Simulation summary

O9Ra3Re2 (space group No. 166) by r2SCAN meta-GGA -> electron occupation of the 5d subshell per rhenium atom 4.1, band center ε_5d − EF of occupied Re states -6.27 eV, electron occupation of the 2p subshell per oxygen atom 5.0, band center ε_2p − EF of occupied O states -4.68 eV
Ag4La5Sc4 (space group No. 87) by r2SCAN meta-GGA -> electron occupation of the 5d subshell per lanthanum atom 2.4, band center ε_5d − EF of occupied La states -1.22 eV, electron occupation of the 4f subshell per lanthanum atom 0.1, band center ε_4f − EF of occupied La states -1.14 eV, electron occupation of the 3d subshell per scandium atom 1.8, band center ε_3d − EF of occupied Sc states -1.02 eV
Rb2Se4Zn3 (space group No. 72) by r2SCAN+rVV10 -> electron occupation of the 4p subshell per rubidium atom 6.0, band center ε_4p − E_VBM of occupied Rb states -10.64 eV, electron occupation of the 3d subshell per zinc atom 10, band center ε_3d − E_VBM of occupied Zn states -6.15 eV, electron occupation of the 4p subshell per selenium atom 5.2, band center ε_4p − E_VBM of occupied Se states -1.79 eV
GeP2Rb2 (space group No. 72) by r2SCAN+rVV10 -> electron occupation of the 4p subshell per rubidium atom 6.0, band center ε_4p − E_VBM of occupied Rb states -11.86 eV, electron occupation of the 4s subshell per germanium atom 1.3, band center ε_4s − E_VBM of occupied Ge states -9.38 eV, electron occupation of the 4p subshell per germanium atom 2.5, electron occupation of the 3p subshell per phosphorus atom 4.1
Y3InO (space group C2/c) by r2SCAN meta-GGA -> electron occupation of the 4d subshell per yttrium atom 1.8, band center ε_4d − EF of occupied Y states -2.10 eV, electron occupation of the 5s subshell per indium atom 1.2, band center ε_5s − EF of occupied In states -5.79 eV, electron occupation of the 5p subshell per indium atom 2.5, band center ε_5p − EF of occupied In states -1.75 eV
As2Cu5Sr (space group No. 71) by r2SCAN meta-GGA -> electron occupation of the 3d subshell per copper atom 9.8, band center ε_3d − EF of occupied Cu states -3.10 eV, electron occupation of the 4s subshell per arsenic atom 1.7, band center ε_4s − EF of occupied As states -11.68 eV, electron occupation of the 4p subshell per arsenic atom 4.3, band center ε_4p − EF of occupied As states -3.89 eV
Au3BiCa2Ga4 (space group No. 115) by r2SCAN meta-GGA -> electron occupation of the 6s subshell per bismuth atom 1.7, band center ε_6s − EF of occupied Bi states -11.21 eV, electron occupation of the 6p subshell per bismuth atom 3.3, band center ε_6p − EF of occupied Bi states -4.07 eV
Ni2Pt2V (space group No. 12) by r2SCAN meta-GGA -> electron occupation of the 3d subshell per vanadium atom 3.9, band center ε_3d − EF of occupied V states -2.37 eV, electron occupation of the 3d subshell per nickel atom 8.8, band center ε_3d − EF of occupied Ni states -1.91 eV, electron occupation of the 5d subshell per platinum atom 8.9, band center ε_5d − EF of occupied Pt states -4.11 eV